Calculated properties

[PET-MAD-S 1.6 (machine-learned potential)] Ta4NbMoC6 [Cm]: bulk modulus K = 257 GPa